Within DFT-PBEsol, NaLaAg2Zn2 (Cm) is found to have a mean density of states in a window of roughly ±0.2 eV centred on EF of 0.619 states/eV per atom.